Calculated properties

crystal & symmetry & system & method & defect formation enthalpy ΔHf [eV] \\
\hline
La3Rh2B2N3 & I4/mmm, no. 139 & neutral nitrogen vacancy, nitrogen chemical potential at its upper limit & r2SCAN & 3.08 \\
MgIn2GeN4 & I-42m & neutral N vacancy, N-rich & r2SCAN & 1.76 \\
Mg2Al2Te2S3 & P-3m1, no. 164 & neutral sulfur vacancy, sulfur chemical potential at its upper limit & r2SCAN & 3.18 \\
Pt3Cu7 & C2/m, no. 12 & neutral platinum vacancy, platinum chemical potential at its upper limit & r2SCAN & 1.58 \\
Mo2AlC MAX phase & - & neutral carbon vacancy, carbon chemical potential at its upper limit & r2SCAN & 0.17 \\
Zr3SbN & Cmcm, no. 63 & neutral nitrogen vacancy, nitrogen chemical potential at its upper limit & r2SCAN & 3.85 \\
double perovskite La2MgPtO6 & - & neutral oxygen vacancy, oxygen chemical potential at its upper limit & r2SCAN & 3.35 \\
V2RhC & P63/mmc, no. 194 & neutral carbon vacancy, carbon chemical potential at its upper limit & r2SCAN & 2.21 \\
NbSiO4 & I41/a, no. 88 & neutral silicon vacancy, silicon chemical potential at its upper limit & r2SCAN & 3.35 \\
InIrO4 & P21/c & neutral O vacancy, O-rich & r2SCAN & 2.75 \\
SrYPd2 & P4/mmm, no. 123 & neutral strontium vacancy, strontium chemical potential at its upper limit & r2SCAN+rVV10 & 1.35 \\
epsilon-diindium trisulfide & - & neutral indium vacancy, indium chemical potential at its upper limit & r2SCAN & 4.56 \\